DFT results

Within transition-state theory on optB88-vdW//r2SCAN+rVV10, HfCl4 adsorbed on a full inhibitor layer of butanethiol (bound by BuSH + OH* → C4H9S* + H2O; 3.8 per nm²), less one molecule per cell, on hydroxylated monoclinic HfO2(-111) slab with a terminal OH density of 2.3 nm⁻² and a bridging OH density of 2.3 nm⁻² (1.31 nm² of surface per supercell) (remark: not checked against measurements; with estimated vibrations) is found to have an Arrhenius activation energy of molecular desorption at 250 °C of 1.76 eV, a log10 of the molecular desorption rate constant in s⁻¹ at 150 °C of -2.6, a log10 of the molecular desorption rate constant in s⁻¹ at 250 °C of 1.4 and a log10 of the molecular desorption rate constant in s⁻¹ at 350 °C of 4.2.

Within transition-state theory on rev-vdW-DF2//r2SCAN+rVV10, the reaction Ta(NMe2)5 → Ta(NMe2)4* + NMe2* (Ta(NMe2)5 = pentakis(dimethylamido)tantalum) at a full inhibitor layer of aniline (bound by aniline → C6H6N* + ½ H2; 2.7 per nm²), less one molecule per cell, on bare (110) face of tungsten (1.48 nm² supercell, gas pressure 10 Pa) (remark: not checked against measurements; a product has no bond to the surface, and might desorb; the product can fall back, so it assumes a further step that takes 1 s; with estimated vibrations) is found to have a log₁₀ of the net reaction rate per surface site (s⁻¹) at 150 °C, side reactions ignored of -17.6, a log₁₀ of the net reaction rate per surface site (s⁻¹) at 250 °C, side reactions ignored of -16.8 and a log₁₀ of the net reaction rate per surface site (s⁻¹) at 350 °C, side reactions ignored of -17.0.

The reaction Ru(tmm)(CO)3 → Ru(tmm)(CO)2* + CO (Ru(tmm)(CO)3 = tricarbonyl(trimethylenemethane)ruthenium) at a full inhibitor layer of (dimethylamino)trimethylsilane (bound by SiMe3(NMe2) → SiC4H12N* + CH3*; 0.9 per nm²) on bare amorphous Al2O3 (1.11 nm² cell, gas at 10 Pa) was studied in transition-state theory on HSE06-D3(BJ)//r2SCAN+rVV10 (remark: not checked against measurements; an unconfirmed saddle; one patch of a glass that a learned potential made; the separated products may be too high; with estimated vibrations), where its log₁₀ of the net reaction rate per surface site (s⁻¹) at 150 °C, side reactions ignored equals -10.3, its log₁₀ of the net reaction rate per surface site (s⁻¹) at 250 °C, side reactions ignored equals -8.5 and its log₁₀ of the net reaction rate per surface site (s⁻¹) at 350 °C, side reactions ignored equals -7.2.

Within transition-state theory on r2SCAN+rVV10, the reaction Hf(MeCp)2Me2 → C14H19Hf* + H* (by C-H scission; Hf(MeCp)2Me2 = dimethylbis(methylcyclopentadienyl)hafnium) at a full inhibitor layer of (dimethylamino)trimethylsilane (bound by SiMe3(NMe2) → SiC5H14N* + ½ H2; 1.9 per nm²) on bare (0001) face of ruthenium (1.57 nm² supercell, gas pressure 10 Pa) (remark: not checked against measurements; the inhibitors move aside, over an unknown barrier; with estimated vibrations) is found to have an Arrhenius activation energy of the surface reaction starting from the adsorbed state at 250 °C of 0.97 eV, a lg(A/s⁻¹) for the forward reaction of the adsorbed reactant, T = 250 °C of 11.2, a common logarithm of the forward reaction rate coefficient (per second, from the adsorbed state) at 250 °C of 1.9, a log10 of the backward rate constant (s⁻¹) at 250 °C of 6.0 and a log10 of the reaction probability per surface collision at 250 °C of -10.4.

The reaction RuO4 → RuO3* + O* at a full inhibitor layer of 1-hexyne (bound by BuCCH → C6H9* + ½ H2; 5.6 per nm²) on clean TiN(100) (1.78 nm² supercell, gas pressure 10 Pa) was studied in transition-state theory on optB88-vdW//r2SCAN+rVV10 (remark: not checked against measurements; a surface atom is drawn up, over an unknown barrier; from a constrained structure, not a true saddle; its electronic state is in doubt; the adsorbed precursor is ionized, so this holds only at about one per cell; the inhibitors move aside, over an unknown barrier; the top may be a constrained point on the way into the layer; the top of the way in, as none of the reaction's own was located; with estimated vibrations), where its common logarithm of the forward reaction rate coefficient (per second, from the adsorbed state) at 250 °C equals 8.6.

The reaction RuEt(CO)2* + H2 → RuH(CO)2* + C2H6 on Cu2O(100) with 5.6 bridging OH per nm² (a model of copper's native oxide), carrying the product of O-H* + RuCpEt(CO)2 → O-RuEt(CO)2* + CpH (1.43 nm² of surface per supercell) was studied in optB88-vdW//r2SCAN+rVV10 (remark: not checked against measurements; the precursor's own reaction is doubtful), where its energy of the separated products relative to the separated reactants equals 0.65 eV and its ΔE_r for non-interacting reactants going to non-interacting products, with the surface annealed equals -0.36 eV.

The reaction [C6H6N]* + Ru(EtCp)2 → EtCp* + [C6H6N]Ru(EtCp) (Ru(EtCp)2 = bis(ethylcyclopentadienyl)ruthenium) at a full inhibitor layer of aniline (bound by aniline → C6H6N* + ½ H2; 5.4 per nm²), less one molecule per cell, on bare (111) face of copper (1.48 nm² of surface per supercell) was studied in r2SCAN+rVV10 (remark: not checked against measurements; a higher saddle may lie on the way; a surface atom is drawn up, over an unknown barrier; an inhibitor lifts off the surface, over an unknown barrier; from a constrained structure, not a true saddle; the products lie above the transition state), where its E_TS − E(separated reactants) equals 3.40 eV.

The reaction Cl* + RuO4 → RuO4Cl* (bound by one of its O in the place of that Cl) on β-Si3N4(0001) with 6.0 Cl and 6.0 NH per nm² (1.50 nm² cell) was studied in r2SCAN+rVV10 (remark: not checked against measurements), where its ΔE, separated reactants → adsorbed products equals 0.10 eV.

Within r2SCAN+rVV10, the reaction O-H* + GaMe3 → O-GaMe2* + CH4 (GaMe3 = trimethylgallium) at a full inhibitor layer of (dimethylamino)trimethylsilane (bound by SiMe3(NMe2) + H* → SiC3H9* + C2H7N; 2.8 per nm²) on amorphous SiO2 film surface with an areal OH density of 4.1/nm² (1.45 nm² of surface per supercell) (remark: one patch of a glass that a learned potential made; the slab has a lower form) is found to have a TS bond length of the reacting H–C pair of 1.36 Å, a TS bond length of the reacting Ga–O pair of 2.22 Å, a TS bond length of the reacting O–H pair of 1.25 Å and a TS bond length of the reacting Ga–C pair of 2.16 Å.

The reaction Ru(dmbd)(CO)3 → Ru(dmbd)(CO)2* + CO (Ru(dmbd)(CO)3 = tricarbonyl(2,3-dimethylbutadiene)ruthenium) on Si(110) surface with each topmost Si atom capped by one hydrogen atom (1.25 nm² supercell, gas pressure 10 Pa) was studied in transition-state theory on optB88-vdW//r2SCAN+rVV10 (remark: not checked against measurements), where its lg(k_des/s⁻¹) for gaseous product desorption, T = 250 °C equals 12.5.

The reaction Ru(tmm)(CO)3 → Ru(tmm)(CO)2* + CO (Ru(tmm)(CO)3 = tricarbonyl(trimethylenemethane)ruthenium) on amorphous MoO3 with 4.1 OH per nm² (a model of molybdenum's native oxide) (1.46 nm² cell) was studied in rev-vdW-DF2//r2SCAN+rVV10 (remark: not checked against measurements; one patch of a glass that a learned potential made), where its ΔE, separated reactants → adsorbed products equals 0.28 eV and its energy of the separated products relative to the separated reactants equals 0.42 eV.